Computed values

Calculations on Si solute at the fcc Rh Σ3 (112)[11̄0] STGB (areal solute density 1.41 atoms/nm²) with PBEsol (remark: the same calculation in r2SCAN missed its lab check) yield a segregation energy from its most stable site in bulk Rh (negative if bound) (most stable site) of -0.43 eV.